[GW (G0W0@PBE)] InAlO3 [R3c, rhombohedral], ε_biax = +4.5% in the (11-20) plane: calculated energy band gap = 3.7 eV